Calculated properties

Sc5Ir4Al (P4/mmm, No. 123); r2SCAN meta-GGA; plasma frequency 3.35 eV; rms Fermi velocity 4.71 ×10⁵ m/s; resistivity times mean free path 23.2 ×10⁻¹⁶ Ω m²; lowest plasma frequency 3.17 eV; highest plasma frequency 3.44 eV; resistivity times mean free path along best axis 19.9 ×10⁻¹⁶ Ω m²